Q: What does PBEsol give for CaTcF6 [Fm-3m, cubic]?
A: The volumetric mass density is 2.908 g/cm^3, the average nearest-neighbor distance is 1.965 angstrom, the a is 8.318 angstrom and the shortest distance between technetium and a neighbouring atom is 1.926 angstrom.